DFT (r2SCAN) gives Ba2Ti2O5 (P4/mmm) a modulus of rigidity (G) of 84 GPa and a Young's modulus of elasticity of 208 GPa.
r2SCAN+rVV10 gives orpiment (As2S3) (P21/c) a modulus of rigidity (G) of 14 GPa and a Young's modulus of elasticity of 34 GPa. In experiments on As2S3 (amorphous), the shear modulus is 6.24 GPa (glass, listed for glass transition range) and the Young's modulus is 15.9 GPa (298 K).
DFT (r2SCAN) gives C11b ReSi2 a modulus of rigidity (G) of 134 GPa and a Young's modulus of elasticity of 340 GPa.
r2SCAN+U predicts that TlCuO (I-4m2) has a modulus of rigidity (G) of 12 GPa and a Young's modulus of elasticity of 31 GPa.
r2SCAN+rVV10 predicts that Ba2Sn4Te5S (P-3m1) has a modulus of rigidity (G) of 27 GPa and a Young's modulus of elasticity of 67 GPa.
DFT (r2SCAN) gives Y4NbN5 (C2/m) a modulus of rigidity (G) of 140 GPa and a Young's modulus of elasticity of 337 GPa.
r2SCAN+rVV10 predicts that LiSnBi2Sb (R-3m) has a modulus of rigidity (G) of 22 GPa and a Young's modulus of elasticity of 54 GPa.
r2SCAN+U predicts that AgCu4Ta3O12 (P-1) has a modulus of rigidity (G) of 86 GPa and a Young's modulus of elasticity of 226 GPa.
DFT (r2SCAN) gives Li3GeSb3Te7 (R3m) a modulus of rigidity (G) of 18 GPa and a Young's modulus of elasticity of 47 GPa.
DFT (PBEsol) predicts that Mg2ZnN2 (I4/mmm) has a modulus of rigidity (G) of 29 GPa and a Young's modulus of elasticity of 79 GPa.
r2SCAN+rVV10 gives CdZnBr4 (I41cd) a modulus of rigidity (G) of 7 GPa and a Young's modulus of elasticity of 17 GPa.
DFT (r2SCAN) gives Ir3Ga3P4 (Im-3m) a modulus of rigidity (G) of 99 GPa and a Young's modulus of elasticity of 251 GPa.
r2SCAN+U predicts that Y4Cr2NbSbO14 (C2/m) has a modulus of rigidity (G) of 110 GPa and a Young's modulus of elasticity of 277 GPa.
DFT (r2SCAN) gives Y3Zn2Al2Si4 (P63/mmc) a modulus of rigidity (G) of 61 GPa and a Young's modulus of elasticity of 149 GPa.
DFT (r2SCAN) predicts that B2P2O7F2 (P-3) has a modulus of rigidity (G) of 25 GPa and a Young's modulus of elasticity of 60 GPa.
DFT (PBEsol) predicts that C40 VSi2 has a modulus of rigidity (G) of 156 GPa and a Young's modulus of elasticity of 367 GPa. In experiments on it, the shear modulus is 142 GPa and the Young's modulus is 331 GPa.